{"formula": "In3 Zr5", "sg": "#193", "case": "neutral Zr vacancy (VZr) (8-fold site), supercell size: 32 atoms, chemical potential limit: Zr-rich", "xc": "PET-OMAD-S (machine-learned potential)", "defect formation energy [eV]": 1.92}
{"formula": "Na1 O1", "sg": "#194", "case": "neutral interstitial Cu (Cu(i)), supercell size: 32 atoms, chemical potential limit: O-rich", "xc": "AM05", "remark": "doubtful: it includes the strain energy of another functional's geometry", "defect formation energy [eV]": 2.29}
{"formula": "As2 Rb2 S1 Se3", "sg": "#1", "case": "neutral S interstitial (S(i)), supercell size: 32 atoms, reference: pure elements", "xc": "LDA", "remark": "doubtful: it includes the strain energy of another functional's geometry", "defect formation energy [eV]": -0.05}
{"formula": "Ir1 Ni1 O6 Ra2", "sg": "#225", "case": "neutral O vacancy (VO), supercell size: 30 atoms, reference: pure elements", "xc": "r2SCAN", "defect formation energy [eV]": 3.03}
{"formula": "C1 Mg1 O3", "sg": "#150", "case": "neutral C interstitial (C(i)), supercell size: 45 atoms, reference: pure elements", "xc": "optB88-vdW", "remark": "doubtful: it includes the strain energy of another functional's geometry", "defect formation energy [eV]": 5.38}
{"formula": "NiMn2O4", "sg": "Imma", "case": "neutral O vacancy (next to 2 Mn and 2 Ni), 28-atom cell, from the pure elements", "xc": "BLYP", "remark": "doubtful: it includes the strain energy of another functional's geometry", "defect formation energy [eV]": 3.22}
{"formula": "CsGaBr4", "sg": "Pnma", "case": "neutral Br vacancy (site 1 of 3), 24-atom cell, from the pure elements", "xc": "HSE06", "remark": "doubtful: it includes the strain energy of another functional's geometry", "defect formation energy [eV]": 2.65}
{"formula": "Hf1 Si1 W1", "sg": "#62", "case": "neutral W vacancy (VW), supercell size: 24 atoms, reference: pure elements", "xc": "rev-vdW-DF2", "remark": "doubtful: it includes the strain energy of another functional's geometry", "defect formation energy [eV]": 2.14}
{"formula": "Hf2 N7 Ti1 Zr4", "sg": "#8", "case": "neutral Zr vacancy (VZr) (site 4 of 4), supercell size: 42 atoms, reference: pure elements", "xc": "r2SCAN", "defect formation energy [eV]": 2.44}
{"formula": "Fe2Ni9Zn", "sg": "P4/mmm", "case": "neutral Ni vacancy (site 1 of 4), 48-atom cell, from the pure elements", "xc": "PET-OMat-S (machine-learned potential)", "defect formation energy [eV]": 1.29}
{"formula": "Ca2 O8 Ru3", "sg": "#12", "case": "neutral interstitial Cu (Cu(i)), supercell size: 26 atoms, reference: pure elements", "xc": "r2SCAN", "remark": "doubtful: it includes the strain energy of another functional's geometry", "defect formation energy [eV]": 1.09}
{"formula": "O4 V1 Zr1", "sg": "#12", "case": "neutral O vacancy (Vac(O)) (site 1 of 4), supercell size: 36 atoms, reference: pure elements", "xc": "r2SCAN", "defect formation energy [eV]": 5.64}